Simulation summary

P_C–H complex near the interface between SiO$_{2}$ and the polar faces of 4H-SiC, 3.8 Å into the 4H-SiC from interface 1, the Si face, (0001), of 4H-SiC against SiO2
functional: HSE
remark: one site in one model; the passivant doesn't stay bonded at the defect; not checked against measurements
binding energy of H relative to a free H atom (positive if bound), charge state 0 before and after binding: 1.86 eV
energy gained on binding a free H atom with the Fermi level at the top of the 4H-SiC valence band: 1.41 eV
H binding energy E$_{b}$ (free-atom reference, positive if bound, E$_{F}$ at 4H-SiC midgap): 0.28 eV
binding energy relative to an isolated H atom with the Fermi level at the conduction band minimum of 4H-SiC (positive = bound): 1.85 eV

oxygen vacancy with incorporated hydrogen near the interface between amorphous HfO$_{2}$ and the amorphous InGaZnO$_{4}$ beneath it, 0.8 Å into the amorphous InGaZnO4 from interface 1
functional: HSE
remark: one site in one model; includes a wider rearrangement of the stack; the passivant doesn't stay bonded at the defect; not checked against measurements
binding energy of H relative to a free H atom (positive if bound), charge state +1 before and after binding: 3.78 eV